r²SCAN+rVV10 gives a surface Al atom (bonded to 3 O and Cl, and to O of the adsorbate; 1.8 Å below the adsorbate-free surface's top heavy atom) beside the adsorbed product of the step O-H* + AlMe2(OiPr) → O-AlMe(OiPr)* + CH4 on chlorinated α-Al₂O₃(0001) surface with 5.1 nm⁻² terminal Cl and 5.1 nm⁻² bridging OH (surface coverage 0.73 nm⁻²) (remark: the product may have lower forms) a shortest Al-O bond distance of 1.74 Å, a length of the longest aluminum–oxygen bond of 2.01 Å, an interatomic distance between bonded Al and Cl atoms of 2.27 Å and an Al–O bond length to the adsorbate of 1.85 Å.